Computed values

r2SCAN+rVV10 predicts that Ba3N3Re (space group P63/m, No. 176) has an enthalpy of formation of -0.88 eV/atom. LDA predicts that Na5LuW4O16 (space group C2/m) has an enthalpy of formation of -2.51 eV/atom. r²SCAN gives wurtzite lanthanum nitride an enthalpy of formation of -1.50 eV/atom. Measurements on LaN (Fm-3m) find a formation enthalpy of -72 kcal/mol (298 K). HSE06 predicts that behierite (tantalum borate) has an enthalpy of formation of -2.80 eV/atom. GGA-PBEsol predicts that Ca4Pt3 (space group P4/mmm, No. 123) has an enthalpy of formation of -0.75 eV/atom. r2SCAN+rVV10 gives F6MgSn2 (space group Fm-3m, No. 225) an enthalpy of formation of -2.67 eV/atom. r²SCAN predicts that AsB2Ir5Zn2 (space group P4/mbm, No. 127) has an enthalpy of formation of -0.19 eV/atom. GGA-PBE predicts that B6LaMn2 (space group Immm, No. 71) has an enthalpy of formation of -0.52 eV/atom. r²SCAN predicts that AsCHf2 (space group P63/mmc, No. 194) has an enthalpy of formation of -1.10 eV/atom. GGA-PBEsol gives Lu4Os (space group I4/mmm, No. 139) an enthalpy of formation of -0.10 eV/atom. r²SCAN gives CaGeLi2 (space group Fm-3m, No. 225) an enthalpy of formation of -0.49 eV/atom. optB86b-vdW gives F4Hg2Pd (space group Immm, No. 71) an enthalpy of formation of -1.22 eV/atom. LAK gives BaCaSi (space group Pnma, No. 62) an enthalpy of formation of -0.45 eV/atom. r²SCAN predicts that GaMg2Tl (space group Fm-3m, No. 225) has an enthalpy of formation of -0.04 eV/atom. r²SCAN predicts that LiPtSbZn (space group F-43m, No. 216) has an enthalpy of formation of -0.29 eV/atom. r2SCAN+rVV10 gives Bi2K4Na (space group R-3m, No. 166) an enthalpy of formation of -0.50 eV/atom. GGA-PBEsol gives MgPt4AlSi (space group P4/mmm) an enthalpy of formation of -0.81 eV/atom. HSE06 predicts that double perovskite Ba2MgMoO6 has an enthalpy of formation of -2.67 eV/atom. GGA-PBEsol gives Ru2SiV (space group Fm-3m, No. 225) an enthalpy of formation of -0.59 eV/atom. r2SCAN+rVV10 predicts that AuCuNa4Sb2 (space group Pnnm, No. 58) has an enthalpy of formation of -0.44 eV/atom. r²SCAN gives KNbO2 (space group P63/mmc, No. 194) an enthalpy of formation of -2.33 eV/atom. r²SCAN gives SrAl3Si (space group P4/mmm) an enthalpy of formation of -0.25 eV/atom. r²SCAN gives Li5Cu5Zn6Ga4 (space group I-4) an enthalpy of formation of -0.18 eV/atom. r²SCAN predicts that BeF5Lu (space group Pnma, No. 62) has an enthalpy of formation of -3.96 eV/atom.